Simulation summary

* cubic Sc3Se3S (I4132): r2SCAN+rVV10 total magnetic moment per atom 0.00 μB/atom
* Ba5Ta4O15 (P-3m1): DFT-HSE06 ΔE_f -3.12 eV atom⁻¹
* orthorhombic Mn2ZnSb2 (Amm2): DFT-r2SCAN maximum local magnetic moment 4.10 μB, saturation magnetic polarisation J_s 0.00 T, magnitude of the spin polarization at the Fermi level 0.00 %, ferromagnetic stabilization energy relative to the lowest competing magnetic order -20 meV per magnetic atom
* hexagonal Si3BN5 (P-6): DFT-r2SCAN theoretical density 3.16 g/cm³, signed distance to the hull of all other phases (positive above) 133 meV per atom, cohesive energy (E_coh) 6.07 eV atom⁻¹
* monoclinic CsFe4S8 (C2): a learned potential, on a structure that the potential relaxed and DFT didn't MLIP-relaxed volume (no DFT relaxation) 28.37 Å³ per atom, E_f (MLIP energy and geometry, not DFT-relaxed) -0.275 eV atom⁻¹, MLIP energy above competing phases (MLIP-relaxed structure, no DFT relaxation) 446 meV per atom
* B1 lithium chloride: DFT-HSE06 calculated energy band gap 7.90 eV [measured: band gap 9.3 eV (NaCl structure)]
* tetragonal LiFeCo2(001) surface (P4/mmm), same orientation, cut at a different position: DFT-r2SCAN WF 2.97 eV
* trigonal Fe2TiS4 (P-3m1): DFT-r2SCAN ΔE_f -0.90 eV atom⁻¹